First-principles data

r2SCAN predicts that an ultrathin sheet of PbFBr has an ionization energy of 7.45 eV.

HSE12s predicts that an ultrathin sheet of Sn4Se3Te (+1.5% biaxial strain in its plane) has an ionization energy of 4.84 eV.

LDA gives an ultrathin sheet of indium monofluoride an ionization energy of 4.78 eV.

r2SCAN gives a sheet of ZrSnSSe3 (-1% uniaxial strain in its plane, at right angles to a shortest lattice vector) (remark: doubtful) an ionization energy of 6.24 eV.

r2SCAN predicts that an ultrathin sheet of hafnium tin sulfide (HfSn2S6) (+4.8% biaxial strain in its plane) has an ionization energy of 7.06 eV.

LDA gives an ultrathin sheet of Pb2SeTe (remark: doubtful) an ionization energy of 4.63 eV.

rev-vdW-DF2 predicts that an ultrathin sheet of niobium rhenium selenide (NbReSe4) has an ionization energy of 5.38 eV.

HSE06 gives an ultrathin sheet of InSiTe3 an ionization energy of 5.71 eV.

PBEsol predicts that an ultrathin sheet of InGa2TeSe2 (remark: doubtful) has an ionization energy of 5.16 eV.

LDA gives an ultrathin sheet of Ge2SeTe (+3% uniaxial strain along a shortest lattice vector) (remark: doubtful) an ionization energy of 4.44 eV.

HSE06 predicts that a sheet of GaB3N2P2 (+2% uniaxial strain in its plane, at right angles to a shortest lattice vector) (remark: doubtful) has an ionization energy of 5.74 eV.

HISS gives an ultrathin sheet of hafnium titanium sulfide (Hf3TiS8) (-1.5% biaxial strain in its plane) an ionization energy of 7.14 eV.

r2SCAN+D3(BJ)+SOC gives an ultrathin sheet of USbAsO6 (remark: doubtful) an ionization energy of 6.51 eV.

r2SCAN gives an ultrathin sheet of B2NP an ionization energy of 5.72 eV.

TASK predicts that an ultrathin sheet of tungsten molybdenum oxide (WMoO6) (-0.8% biaxial strain in its plane) (remark: doubtful) has an ionization energy of 8.62 eV.

mTASK predicts that a sheet of SnGeBi4Se8 (remark: doubtful) has an ionization energy of 5.73 eV.